First-principles data

compound & symmetry & system & method & remark & bulk modulus [GPa] \\
\hline
MgZn5S3Te3 & P3m1 & - & PET-OMAD-S+D3(BJ) (machine-learned potential) & - & 62 \\
monoclinic Ta$_{5}$Mo$_{2}$ & C2/m & - & EAM (force field) & - & 207 \\
tetragonal Mg$_{2}$AuAlTe$_{4}$ & I-42m & - & vdW-DF-cx & - & 43 \\
trigonal Fe$_{3}$Co$_{5}$Pd$_{2}$ & P3m1 & - & EAM (force field) & - & 160 \\
CuAgBiO3 & Pc & - & DFT (PBEsol) & - & 78 \\
rhombohedral B$_{2}$AsSb & R3m & - & DFT (PBEsol) & - & 119 \\
orthorhombic Ag$_{2}$Al & Cmcm & - & DFT (r2SCAN) & - & 108 \\
WC-type ZrSe & - & - & DFT (r2SCAN) & - & 126 \\
tetragonal Cs$_{2}$SiCl$_{5}$Br & I4mm & - & PET-MAD-S 1.6 (machine-learned potential) & - & 11 \\
hexagonal RuN$_{3}$O$_{3}$Br & P6$_{3}$mc & - & PET-MAD-S 1.6+D3(BJ) (machine-learned potential) & - & 11 \\
cubic Sc$_{3}$BiO & Pm-3m & - & MACE-MPA-0 (machine-learned potential) & doubtful: the cell is unstable against strain in DFT & 95 \\
K2ZrTaS6 & Fm-3m & - & DFT (r2SCAN) & - & 77 \\
CaAu3Ni2 & P6/mmm & on the lattice of BaAu3Ni2 & SevenNet-0 (machine-learned potential) & - & 89 \\
triclinic C$_{18}$H$_{10}$Te$_{4}$ & P-1 & - & rVV10 & - & 18 \\
tetragonal Fe$_{7}$Si & I4/mmm & - & PET-OMat-S (machine-learned potential) & - & 156 \\
tetragonal AgCd$_{5}$ & I4/mcm & - & PET-MAD-S 1.6 (machine-learned potential) & doubtful: the cell is unstable against strain in DFT & 57 \\
orthorhombic NbCuAl & Imma & - & MACE-MPA-0 (machine-learned potential) & - & 136 \\
tetragonal Ta$_{8}$Mo & I4/mmm & - & DFT (PBEsol) & - & 214 \\
trigonal PtCo$_{2}$Pd & P3m1 & - & EAM (force field) & - & 218 \\
KSrBi & P4/nmm & - & DFT (PBEsol) & - & 15 \\
tetragonal LiAg$_{4}$Zn$_{4}$ & I4/mmm & - & DFT (r2SCAN) & - & 90 \\
hexagonal ScZr$_{8}$ & P6/mmm & - & MACE-MPA-0 (machine-learned potential) & - & 90 \\
tetragonal Cs$_{2}$SnCl$_{5}$Br & I4mm & - & PET-MAD-S 1.6 (machine-learned potential) & - & 12 \\
C4H12F4O2Te2Sn2 & P-1 & - & SevenNet-0+D3(BJ) (machine-learned potential) & - & 13 \\
Ru4ZnGa5 & P4/mmm & - & DFT (r2SCAN) & - & 183 \\
tetragonal ordered Cd$_{0.25}$Zn$_{0.5}$Hg$_{0.25}$Te & I-4 & - & PET-MAD-S 1.6 (machine-learned potential) & - & 43 \\
orthorhombic NbSi & Cmmm & - & DFT (PBEsol) & - & 178 \\
hexagonal Mo$_{4}$AgGeC$_{2}$ & P-6m2 & - & DFT (PBEsol) & - & 212 \\
orthorhombic ordered ScTe$_{0.75}$Se$_{0.25}$ & Cmmm & Imma ordered phase, 42% dissimilar pairs & PET-MAD-S 1.6 (machine-learned potential) & - & 68 \\
orthorhombic Ag$_{5}$Al$_{4}$ & Immm & - & EAM (force field) & - & 107 \\
tetragonal cadmium aluminate & P-42m & - & MACE-MPA-0 (machine-learned potential) & - & 103 \\
FeB-type HfSi & Pnma & - & hybrid DFT (HSE06) & - & 159 \\